Calculations on RuAl (CsCl prototype) with Al replaced by Si at the Σ5 [001](210) STGB (segregant areal density 0.84 nm^-2) with DFT (r2SCAN) (remark: not checked against measurements) yield a lowest segregation energy relative to the same kind of site in bulk RuAl (negative if bound) of -0.39 eV.